Computed values

Task: estimate the r²SCAN result for NbMn2NiP2 [Pmc21].
Answer: volume per atom 12.8 Å³ per atom

Task: estimate the r²SCAN result for the (121) surface of LiAg3O2 [Ibam] (remark: may be polar).
Answer: surface energy γ 0.89 J/m^2